Calculated properties

r2SCAN+U predicts that CeP5O14 (Pmna) has a distance to the convex hull of 0.0 meV atom⁻¹ and a calculated density of 3.24 g cm⁻³. As measured, CeP5O14 (P21/c) has a density of 3.5 g/cm³.
r2SCAN predicts that KRaBiO₄ (I4mm, no. 107) has a distance to the convex hull of 0.0 meV atom⁻¹, a cohesion energy of 4.07 eV per atom, a calculated density of 7.19 g cm⁻³ and a ΔEf with SOC of -1.720 eV per atom.